Computed values

With TM, we obtain for the (001) surface of CaAuAl2 in Cmcm (14.0 Å film) (remark: doubtful: it includes the strain energy of another functional's geometry) a surface energy of 1.55 J/m².

Calculations on the double perovskite Ca₂ScSbO₆ (010) surface (t_film = 5.6 Å) with DFT-PBEsol yield a surface energy of 1.31 J/m².

Calculations on the (010) surface of CsAuS in Cmcm (8.4 Å film) with TM yield a surface energy of 0.30 J/m².

With PBEsol+D3(BJ), we obtain for the (100) surface of CaGa4 in I4/mmm (13.0 Å film) (remark: doubtful: it includes the strain energy of another functional's geometry) a surface energy of 1.11 J/m².

With MEAM (force field), we obtain for the tetragonal V₇Pt (100) surface in I4/mmm, tetragonal (t_film = 6.3 Å) a surface energy of 2.72 J/m².

Calculations on the monoclinic BeHg₅Te₆ (010) surface in Cm, monoclinic (t_film = 13.5 Å) with DFT-PBEsol yield a surface energy of 0.16 J/m².

With DFT-PBEsol, we obtain for the monoclinic MgCdZnTe₃ (010) surface in Cm, monoclinic (t_film = 4.5 Å) a surface energy of 0.27 J/m².

With r²SCAN+SOC, we obtain for the tetragonal ScZr₄Cu (110) surface in P4/mmm, tetragonal (t_film = 4.5 Å) (remark: doubtful: it includes the strain energy of another functional's geometry) a surface energy of 1.46 J/m².

Calculations on the hexagonal KScO₂ (112̄0) surface in P6₃/mmc, hexagonal (t_film = 6.4 Å) with DFT (r2SCAN) yield a surface energy of 1.02 J/m².

Calculations on the stannite Ag₂CdGeSe₄ (100) surface (t_film = 8.8 Å) with PET-OMAD-S (machine-learned potential) yield a surface energy of 0.56 J/m².

With DFT-PBEsol, we obtain for the tetragonal Pt₂Au (100) surface in I4/mmm, tetragonal (t_film = 4.2 Å) a surface energy of 2.00 J/m².

Calculations on the trigonal Ru₅RhPt₂ (112̄0) surface in P3m1, trigonal (t_film = 4.1 Å) with r²SCAN+SOC (remark: doubtful: it includes the strain energy of another functional's geometry) yield a surface energy of 2.90 J/m².

With SevenNet-0 (machine-learned potential), we obtain for the orthorhombic CoPd₂ (010) surface in Immm, orthorhombic (t_film = 9.2 Å) a surface energy of 1.71 J/m².

Calculations on the (010) surface of orthorhombic tungsten diarsenide (WAs₂) in Cmc2₁, orthorhombic (t_film = 5.9 Å) with rev-vdW-DF2 (remark: doubtful: it includes the strain energy of another functional's geometry) yield a surface energy of 1.10 J/m².

Calculations on the (110) surface of Zr4CN in I41md (10.8 Å film) with DFT (r2SCAN) yield a surface energy of 2.45 J/m².

Calculations on the (100) surface of Ba2O in P4/nmm (5.1 Å film) with DFT (r2SCAN) yield a surface energy of 0.25 J/m².